crystal, space group, system, method, remark, result
PrNi4Cd, F-43m, -, DFT (r2SCAN), -, heat of formation -0.22 eV atom⁻¹
Al2C2Ca, "P-3m1, No. 164", -, DD-r2SCANH, -, computed E_gap 1.80 eV
Ca7F48Ge7Pb2, "P1, No. 1", -, DFT (r2SCAN), -, heat of formation -3.17 eV atom⁻¹
ordered Mg0.5Zn0.5O, "P4/mmm, No. 123", -, DFT (r2SCAN), -, heat of formation -2.25 eV atom⁻¹
GeLa3NiS7, "P1, No. 1", -, DFT (r2SCAN), -, shear modulus 29 GPa; Young's modulus of elasticity 75 GPa
GdAl23Si6O48, Pm, -, PBE0, -, heat of formation -3.06 eV atom⁻¹
N2TiZn, "P2_1, No. 4", (211) facet, r2SCAN+rVV10, may be polar, specific surface energy 2.09 J/m2
CsCu2Gd3O6, "R-3m, No. 166", -, r2SCAN+U+rVV10, -, computed E_gap 2.55 eV